Task: estimate the r2SCAN meta-GGA result for Ti3VSe6 (R-3).
Answer: theoretical VBM–CBM gap 0.00 eV

Task: estimate the r2SCAN meta-GGA result for Sr2MgPd4Ga3 (P-4m2).
Answer: optical reflectivity R at 450 nm 53 %, optical reflectivity R at 550 nm 67 %, optical reflectivity R at 633 nm 71 % and optical reflectivity R at 650 nm 72 %

Task: estimate the r²SCAN+U result for TiMoF6 (titanium molybdenum fluoride) (C2/m).
Answer: volume dependence of the magnetic moment, ∂ln m/∂ln V 0.03 and bulk modulus 37.7 GPa

Task: estimate the r2SCAN meta-GGA result for SrPdPtSn2 (I-4m2).
Answer: unscreened plasma energy of the conduction electrons 5.32 eV, smallest principal value of unscreened ħω_p 5.14 eV, ħω of the lowest plasmon 11.73 eV, −ε1/ε2 at 633 nm 0.54, solar absorptance of an opaque sample 39 % and visible light transmittance of a 10 nm film 48 %